We ran MPB, on r2SCAN with the gap of HSE06 on WS2 [R3m] (remark: the shortest wavelength that was tried) and found that its shortest wavelength at which a waveguide's dispersion is anomalous is 1041 nm.
We ran MPB, on r2SCAN with the gap of HSE06 on Ba5Ti2N6 [P-1] and found that its shortest wavelength at which a waveguide's dispersion is anomalous is 795 nm.
When LiYTi2O6 [Pmc21] (gap: G0W0) is calculated with MPB, on r2SCAN with the gap of G0W0 from r2SCAN, the shortest wavelength at which a waveguide's dispersion is anomalous is 600 nm.
We ran MPB, on r2SCAN with the gap of HSE06 on ScAl(BO3)2 [R-3] and found that its shortest wavelength at which a waveguide's dispersion is anomalous is 547 nm.